compound & symmetry & functional & remark & result \\
\hline
langasite-type BTGS & - & r2SCAN meta-GGA & - & a-axis lattice thermal conductivity at 300 K (r2SCAN, phonon BTE) 2.42 W m⁻¹ K⁻¹; component of the lattice thermal conductivity tensor along b at 300 K (DFT-r2SCAN, BTE) 2.42 W m⁻¹ K⁻¹; κ$_{ph}$ ∥ c (300 K, BTE, r2SCAN) 3.72 W m⁻¹ K⁻¹; thermal-conductivity-weighted median phonon mean free path at 300 K from r2SCAN BTE calculations 46.4 nm; κ$_L$ (avg., isotopically pure, 300 K, r2SCAN-BTE) 2.87 W m⁻¹ K⁻¹; four-phonon contribution to the total scattering rate of heat-carrying phonons at 300 K (BTE, r2SCAN) 9.5 % \\
Y$_2$SiTe & R-3m & r2SCAN meta-GGA & without scattering by electrons; metallic, and in good metals electrons carry most of the heat; the lattice part leaves out scattering by electrons, so may be too high & a-axis lattice thermal conductivity at 300 K (r2SCAN, phonon BTE) 12.68 W m⁻¹ K⁻¹; component of the lattice thermal conductivity tensor along b at 300 K (DFT-r2SCAN, BTE) 12.68 W m⁻¹ K⁻¹; κ$_{ph}$ ∥ c (300 K, BTE, r2SCAN) 13.55 W m⁻¹ K⁻¹; κ$_L$ (avg., isotopically pure, 300 K, r2SCAN-BTE) 13.73 W m⁻¹ K⁻¹; largest eigenvalue of κ$_{lat}$ (r2SCAN, phonon BTE, T = 300 K) 13.55 W m⁻¹ K⁻¹ \\